compound	case	functional	remark	kinetic energy of the scattered Kr [eV]	energy ratio E1/E0 of the scattered Kr projectile [%]
fluorinated monoclinic HfO2(-111), with 18.3 F per nm²	one impact of a neutral 25 eV Kr atom, incident along the normal, on a line that passes 1.14 Å from F 1.0 Å above the top and 1.30 Å from Hf 0.5 Å below the top, slab at 0 K	r2SCAN molecular dynamics	not checked against measurements; the total energy wasn't well conserved; one trajectory, not a mean	3.39	13.6